First-principles data

The reaction [C2H5O]* + HfCl4 → Cl* + [C2H5O]HfCl3 at a full inhibitor layer of ethanol (bound by EtOH → C2H5O* + ½ H2; 5.4 per nm²), less one molecule per cell, on bare Co(0001) slab (1.47 nm² cell) was studied in r²SCAN+rVV10 (remark: the reference layer relaxed to a lower form), where its Bader charge of the reacting Co atom at the transition state equals 0.30 e, its Bader charge of the reacting O atom at the transition state equals -1.14 e, its Bader charge of the reacting Hf atom at the transition state equals 2.35 e and its Bader charge of the reacting Cl atom at the transition state equals -0.66 e. Within r²SCAN+rVV10, the reaction pyridine → C5H4N* + H* (by C-H scission) on OH-covered wurtzite CoO(0001) (5.7 bridging OH/nm²) as a model for the native oxide on Co (1.40 nm² cell) (remark: other bonds change too) is found to have a Bader charge of the reacting Co atom at the transition state of 1.22 e, a Bader charge of the reacting O atom at the transition state of -1.21 e, a Bader charge of the reacting C atom at the transition state of 0.16 e and a Bader charge of the reacting H atom at the transition state of 0.43 e.